Computed values

With RPBE//r2SCAN+rVV10, we obtain for the reaction Zr* + 4 F* + 4 SiBr4(g) → ZrBr4(g) + 4 SiFBr3(g) at the added Zr atom (originally bonded to 6 F) on β-ZrF4(100) + 1 ZrF4 unit (1.54 nm² slab cell) (remark: r2SCAN+rVV10 missed its lab check on which materials etch) an overall energy of reaction per atom etched of -1.10 eV.

With rev-vdW-DF2//r2SCAN+rVV10, we obtain for the reaction Zr* + 4 F* + 4 SiH4(g) → Zr vacancy + ZrH4(g) + 4 SiH3F(g) at a top Zr atom (originally bonded to 6 F) on amorphous ZrF4 (1.39 nm² slab cell) (remark: r2SCAN+rVV10 missed its lab check on which materials etch; one site of one small amorphous model) an overall energy of reaction per atom etched of 7.55 eV.